Calculated properties

Within HSE06 with spin–orbit coupling, n-type conduction in Sr6GeO8 (No. 225) is found to have a 300 K Seebeck coefficient when doped to 1e+18 carriers per cubic centimeter of -378 μV/K, a 300 K Seebeck coefficient when doped to 1e+19 carriers per cubic centimeter of -190 μV/K and a 300 K Seebeck coefficient when doped to 1e+20 carriers per cubic centimeter of -57 μV/K. Cd3MgTe4 (No. 215) (temp. 300 K) was studied in r²SCAN+rVV10, where its phonon frequency below which 50% of the heat is carried equals 22 cm⁻¹ and its phonon frequency below which 90% of the heat is carried equals 54 cm⁻¹. Within r²SCAN+rVV10, GaBaSb (No. 156) is found to have an rms thermal displacement of Ba atoms parallel to c at 298 K of 0.113 angstrom, a root mean square atomic displacement (Ba, ⊥ c, 298 K) of 0.108 angstrom, an rms thermal displacement of Ga atoms parallel to c at 298 K of 0.112 angstrom, a root mean square atomic displacement (Ga, ⊥ c, 298 K) of 0.109 angstrom, an rms thermal displacement of Sb atoms parallel to c at 298 K of 0.116 angstrom and a root mean square atomic displacement (Sb, ⊥ c, 298 K) of 0.100 angstrom. rock-salt cadmium sulfide (No. 225) was studied in r²SCAN, where its mean onsite force constant of the cadmium atoms equals 65 N/m and its mean onsite force constant of the sulfur atoms equals 76 N/m. bismuth copper oxysulfide (No. 129) was studied in r²SCAN, where its strongest IR peak position equals 100 cm⁻¹, its absolute infrared intensity of the most intense band equals 1284 km/mol, its sum of IR intensities equals 4106 km/mol and its highest infrared-active longitudinal optical mode frequency equals 517 cm⁻¹. Within r²SCAN, silver phosphate (No. 161) is found to have an rms thermal displacement of Ag atoms parallel to c at 298 K of 0.169 angstrom, a root mean square atomic displacement (Ag, ⊥ c, 298 K) of 0.163 angstrom, an rms thermal displacement of P atoms parallel to c at 298 K of 0.121 angstrom, a root mean square atomic displacement (P, ⊥ c, 298 K) of 0.114 angstrom, an rms thermal displacement of O atoms parallel to c at 298 K of 0.157 angstrom and a root mean square atomic displacement (O, ⊥ c, 298 K) of 0.143 angstrom. Within r²SCAN, ZnHgS2 (No. 31) is found to have a minimum Zn–S interatomic distance of 2.32 angstrom and a minimum Hg–S interatomic distance of 2.54 angstrom. Within r²SCAN+U and HSE06, Ce(HCO2)3 (R3m) is found to have a strongest IR peak position of 1591 cm⁻¹, an absolute infrared intensity of the most intense band of 4396 km/mol, a sum of IR intensities of 7769 km/mol and a highest infrared-active longitudinal optical mode frequency of 3028 cm⁻¹. Within r²SCAN+rVV10, MoW2Te2Se4 (No. 156) is found to have an energy above the hull (EAH) of 40 meV per atom, a cohesion energy of 4.76 eV atom⁻¹, a volumetric mass density of 8.34 g cm⁻³ and an E_form (SOC) of -0.452 eV atom⁻¹. Zn2Fe(PO4)2 (P-1) was studied in r²SCAN+U, where its centroid of the Zn-projected phonon DOS equals 189 cm⁻¹, its centroid of the Fe-projected phonon DOS equals 189 cm⁻¹, its centroid of the P-projected phonon DOS equals 646 cm⁻¹ and its centroid of the O-projected phonon DOS equals 511 cm⁻¹. zinc hexafluorostannate (No. 148) was studied in r²SCAN, where its total (electronic + ionic) dielectric constant equals 5.9. Ca3GeSe4 (No. 25) was studied in r²SCAN, where its powder SHG coefficient equals 144 pm/V, its maximum SHG coefficient d for parallel pump and harmonic polarizations equals 254 pm/V and its Miller δ equals 0.463 pm/V. Li4FeSbO6 (C2) was studied in r²SCAN+U, where its rms vibrational amplitude of Li in the a direction at 298 K equals 0.147 angstrom, its rms displacement of Li along the b axis at 298 K equals 0.129 angstrom, its rms thermal displacement of Li atoms parallel to c at 298 K equals 0.134 angstrom, its rms vibrational amplitude of Fe in the a direction at 298 K equals 0.064 angstrom, its rms displacement of Fe along the b axis at 298 K equals 0.064 angstrom and its rms thermal displacement of Fe atoms parallel to c at 298 K equals 0.079 angstrom. B19 RhMo (No. 51) was studied in r²SCAN, where its minimum Mo–Rh interatomic distance equals 2.70 angstrom. Within r²SCAN+U, MoScO4 (No. 60) (temp. 300 K) is found to have a median mean free path of heat carriers of 25 nm, a median group velocity v_g of the heat carriers of 3.5 km/s and a median τ of heat-carrying phonons of 6.7 ps. Ti2Ge3Si (Pmma) was studied in r²SCAN, where its rms vibrational amplitude of titanium along a single axis at T = 0 K equals 0.040 angstrom, its rms vibrational amplitude of germanium along a single axis at T = 0 K equals 0.039 angstrom and its rms vibrational amplitude of silicon along a single axis at T = 0 K equals 0.048 angstrom. SrBa2O3 (No. 164) was studied in r²SCAN, where its highest infrared-active longitudinal optical mode frequency equals 427 cm⁻¹. MnGa2SeS3 (P1) was studied in r²SCAN and HSE06 (remark: signs depend on the cell's orientation), where its piezoelectric strain coefficient d21 equals 0.0 pC/N, its piezoelectric strain coefficient d22 equals -0.4 pC/N, its piezoelectric strain coefficient d23 equals 0.2 pC/N, its piezoelectric strain coefficient d24 equals -0.1 pC/N, its piezoelectric strain coefficient d25 equals 2.2 pC/N and its piezoelectric strain coefficient d26 equals -0.4 pC/N. Within r²SCAN with spin–orbit coupling, electrons in LaV3O9 (P21/m) is found to have a maximum S²σ/τ at room temperature of 14 ×10¹⁰ W/(m K² s), a maximum S²σ/τ at 600 K of 20 ×10¹⁰ W/(m K² s) and a maximum S²σ/τ at 900 K of 20 ×10¹⁰ W/(m K² s). Within r²SCAN, Al7ScN8 (No. 8) is found to have a linear strain along a (%) per 1% increase in volume of 0.40, an axial strain ε_b (%) at a volume strain of 1% of 0.30 and a percent change in lattice parameter c per 1% change in volume of 0.35. Within HSE06 with spin–orbit coupling, Hg3TeSe2 (No. 9) is found to have a 300 K intrinsic carrier concentration of 1.3e+18 per cm³, a 600 K intrinsic carrier concentration of 4.5e+18 per cm³ and a 900 K intrinsic carrier concentration of 9.6e+18 per cm³. Within r²SCAN+rVV10, niobium oxytriiodide (No. 5) is found to have a P_s of 16.4 μC/cm2, a barrier height for polarisation switching, upper bound of 3.3 meV per atom, a polar double-well depth (upper bound) of 3.3 meV per atom, an ideal polarisation reversal field (upper limit) of 1.6 MV/cm and an energy difference ΔE (non-polar reference minus polar structure) of 3.3 meV per atom. Within r²SCAN, copper thiophosphate (No. 121) (temp. 300 K) is found to have an a-axis lattice thermal conductivity of 4.3 W/(m K), a lattice thermal conductivity along [010] of 4.3 W/(m K) and a phonon thermal conductivity parallel to c of 4.6 W/(m K). Eu3As2S8 (R-3c) (at 300 K) was studied in r²SCAN+rVV10, where its median mean free path of heat carriers equals 3.8 nm, its median group velocity v_g of the heat carriers equals 1.5 km/s and its median τ of heat-carrying phonons equals 2.1 ps.